When the oxidative addition reaction W(CO)5 + H2S → WH(SH)(CO)5 in the gas phase is calculated with ωB97X-D3(BJ) (remark: the path may end in a higher isomer of the product), the reaction entropy at 298 K and 1 bar is -139.0 J/(mol K) and the zero-point contribution to the reaction enthalpy is 5.1 kJ/mol.
When the gas-phase reaction Y(OMe)3 → Y(OMe)2 + OMe is calculated with PBE0-D3(BJ) (remark: not checked against measurements), the reaction entropy at 298 K and 1 bar is 154 J/(mol K).
We ran ωB97X-D3(BJ) on the homogeneous gas-phase protolytic reaction between WBr5 and CH3OH producing W(CH3O)Br4 and HBr and found that its reaction entropy at 298 K and 1 bar is -8.9 J/(mol K) and its zero-point contribution to the reaction enthalpy is -10.3 kJ/mol.
We ran ωB97X-D3(BJ) on the homogeneous gas-phase protolytic reaction between AlCl3 and CH3SH producing Al(CH3S)Cl2 and HCl and found that its reaction entropy at 298 K and 1 bar is -5.5 J/(mol K) and its zero-point contribution to the reaction enthalpy is -3.8 kJ/mol.
We ran ωB97X-D3(BJ) on the gas-phase reaction MoF6 + Si(NH2)4 → Mo(NHSi(NH2)3)F5 + HF (second reactant: a molecular model of an amino group; surface modeled: silicon nitride) (remark: the new group bends back onto the metal, which a surface may not allow) and found that its reaction entropy at 298 K and 1 bar is -31.2 J/(mol K) and its zero-point contribution to the reaction enthalpy is 0.7 kJ/mol.
When the vapor-phase conversion of Ni(CH2CHCH2)2 and SiH3N(CH3)2 into Ni(CH2CHCH2)(N(CH3)2) and SiH3CH2CHCH2 via exchange of ligands is calculated with ωB97X-D3(BJ) (ωB97X-V for some structures), the reaction entropy at 298 K and 1 bar is 31.5 J/(mol K) and the zero-point contribution to the reaction enthalpy is -3.7 kJ/mol.
When the gas-phase protolysis MoH(NH2)Cp2 + NH3 → Mo(NH2)2Cp2 + H2 is calculated with ωB97X-D3(BJ), the reaction entropy at 298 K and 1 bar is -41.9 J/(mol K) and the zero-point contribution to the reaction enthalpy is -14.9 kJ/mol.
We ran ωB97X-D3(BJ) on the gas-phase ligand exchange Ti(CH3)2Cp2 + Si2H6 → TiH(CH3)Cp2 + CH3SiH2SiH3 and found that its reaction entropy at 298 K and 1 bar is 33.8 J/(mol K) and its zero-point contribution to the reaction enthalpy is -1.0 kJ/mol.
When the gas-phase abstraction by CH3 from the copper amidinate Cu(iPr-amd), yielding Cu(CH3CH(CH2)NC(CH3)NCH(CH3)CH3) and CH4 (iPr-amd: N,N'-diisopropylacetamidinate) is calculated with ωB97X-D3(BJ), the reaction entropy at 298 K and 1 bar is -14.1 J/(mol K).
We ran ωB97X-D3(BJ) on the homogeneous gas-phase protolytic reaction between In(CH3O)F2 and CH3OH producing In(CH3O)2F and HF and found that its reaction entropy at 298 K and 1 bar is -24.1 J/(mol K) and its zero-point contribution to the reaction enthalpy is -6.7 kJ/mol.
We ran ωB97X-D3(BJ) on the addition RuO4(g) + H2S(g) → RuO3(OH)(SH)(g) (remark: a species has a lower, rearranged form; a ground state's spin is unsure) and found that its reaction entropy at 298 K and 1 bar is -130.9 J/(mol K) and its zero-point contribution to the reaction enthalpy is 14.8 kJ/mol.
We ran ωB97X-D3(BJ) on the gas-phase reaction Zr(N(CH3)2)4 + SiH3NHSiH3 → Zr(N(SiH3)2)(N(CH3)2)3 + HN(CH3)2 (second reactant: a molecular model of an imide bridge; surface modeled: silicon nitride) and found that its reaction entropy at 298 K and 1 bar is -13.9 J/(mol K).